Task: estimate the r2SCAN+rVV10 result for one Kr atom in amorphous Al2O3 (at one cell's bottleneck, in a ring of 5 Al and 5 O atoms, centred 1.56 Å from the nearest atom of the undisturbed glass, closest contact Kr to O 2.46 Å, at the transition state) (remark: a learned potential made the glass; bonds of the glass change; one of the path's saddles is unconfirmed, so the barrier may be too low; a lower path may be missing; the top is approximate, as no saddle converged).
Answer: Bader charge of Kr -0.06 e, largest displacement of an atom of the glass 1.19 Å, strain energy of the glass 3.47 eV and strain energy that stays once the gas is removed 0.27 eV

Q: What does r2SCAN+rVV10 give for one Kr atom in H-containing amorphous SiBCN (8 at.% H, simulated as Si28B24N54C8H10) (TS, one cell's bottleneck, 8 Si/3 B/11 N ring, center 1.94 Å from nearest pristine-glass atom, min. contact 2.37 Å (Kr–H)) (remark: the glass is a bond-switching model)?
A: The Bader charge of Kr is 0.00 e, the largest displacement of an atom of the glass is 0.75 Å and the strain energy of the glass is 0.79 eV.

Task: estimate the r2SCAN+rVV10 result for one Kr atom in amorphous AlN network (saddle point at one simulation cell's bottleneck, ring of 5 Al + 5 N, centred 1.48 Å from the closest atom of the pristine glass, closest contact Kr···Al 2.50 Å) (remark: a learned potential made the glass; bonds of the glass change; a lower path may be missing).
Answer: Bader charge of Kr -0.14 e, largest displacement of an atom of the glass 1.77 Å, strain energy of the glass 5.20 eV and strain energy that stays once the gas is removed 0.18 eV

Q: What does r2SCAN+rVV10 give for one Kr atom in hydrogenated amorphous silicon nitride (SiN:H) with 20% H (modelled as Si44N62H26) (at one cell's bottleneck, in a ring of 6 Si and 6 N atoms, centred 0.92 Å from the nearest atom of the undisturbed glass, closest contact Kr to H 2.26 Å, at the transition state) (remark: the glass is a bond-switching model)?
A: The Bader charge of Kr is -0.02 e, the largest displacement of an atom of the glass is 1.50 Å and the strain energy of the glass is 2.46 eV.